WGe2 (I4/mmm) (+0.75% uniaxial strain along [100]) was studied in BEEF-vdW, where its lowest optical phonon at the zone centre (negative if imaginary) equals 163.0 cm⁻¹.

Fe2PtPd (P4/mmm, #123) (biaxially strained by +0.8% in the (001) plane) was studied in HISS (remark: doubtful: it relaxed to a cell whose proportions differ from the given one's by over 8%), where its volume equals 14.9 Å³/atom.